DFT results

r2SCAN predicts that Ni dissolved in cubic purple plague (AuAl2) (Fm-3m) (element-rich limits at μi = μi(pure element) or where a vacancy formation energy reaches zero, other compounds neglected) (remark: this method missed its lab check; this route is in doubt) has a Q (V_Al mechanism, equilibrium, Au-rich, from the most stable site) of 2.51 eV and an Al-rich equilibrium activation enthalpy of diffusion via V_Al, with its most stable site as the zero of energy of 5.42 eV.

optB86b-vdW on r²SCAN geometries gives Fe dissolved in tetragonal niobium trialuminide (NbAl3) (I4/mmm) (element-rich limits at μi = μi(pure element) or where a vacancy formation energy reaches zero, other compounds neglected) (remark: the same calculation in r2SCAN missed its lab check) a Q (V_Al mechanism, equilibrium, Nb-rich, from the most stable site) of 2.71 eV and an Al-rich equilibrium activation enthalpy of diffusion via V_Al, with its most stable site as the zero of energy of 4.84 eV.

r2SCAN predicts that Bi dissolved in cubic ruthenium aluminide (RuAl) (Pm-3m) (element-rich limits at μi = μi(pure element) or where a vacancy formation energy reaches zero, other compounds neglected) (remark: this method missed its lab check; this route is in doubt) has a Q (V_Al mechanism, equilibrium, Ru-rich, from the most stable site) of 5.38 eV and an Al-rich equilibrium activation enthalpy of diffusion via V_Al, with its most stable site as the zero of energy of 8.57 eV.

PBEsol on r²SCAN geometries gives Y dissolved in tetragonal copper dialuminide (CuAl2) (I4/mcm) (element-rich limits at μi = μi(pure element) or where a vacancy formation energy reaches zero, other compounds neglected) (remark: the same calculation in r2SCAN missed its lab check; this route is in doubt) a Q (V_Al mechanism, equilibrium, Cu-rich, from the most stable site) of 1.78 eV and an Al-rich equilibrium activation enthalpy of diffusion via V_Al, with its most stable site as the zero of energy of 2.04 eV.

RPBE on r²SCAN geometries predicts that Nb dissolved in cubic platinum dialuminide (PtAl2) (Fm-3m) (element-rich limits at μi = μi(pure element) or where a vacancy formation energy reaches zero, other compounds neglected) (remark: the same calculation in r2SCAN missed its lab check) has a Q (V_Al mechanism, equilibrium, Pt-rich, from the most stable site) of 1.84 eV and an Al-rich equilibrium activation enthalpy of diffusion via V_Al, with its most stable site as the zero of energy of 3.16 eV.

optB86b-vdW on r²SCAN geometries gives Bi dissolved in cubic rhodium aluminide (RhAl) (Pm-3m) (element-rich limits at μi = μi(pure element) or where a vacancy formation energy reaches zero, other compounds neglected) (remark: the same calculation in r2SCAN missed its lab check; this route is in doubt) a Q (V_Al mechanism, equilibrium, Rh-rich, from the most stable site) of 1.27 eV and an Al-rich equilibrium activation enthalpy of diffusion via V_Al, with its most stable site as the zero of energy of 3.16 eV.

RPBE on r²SCAN geometries gives Si dissolved in tetragonal Ru2Al3 (I4/mmm) (element-rich limits at μi = μi(pure element) or where a vacancy formation energy reaches zero, other compounds neglected) (remark: the same calculation in r2SCAN missed its lab check) a Q (V_Al mechanism, equilibrium, Ru-rich, from the most stable site) of 2.83 eV and an Al-rich equilibrium activation enthalpy of diffusion via V_Al, with its most stable site as the zero of energy of 3.95 eV.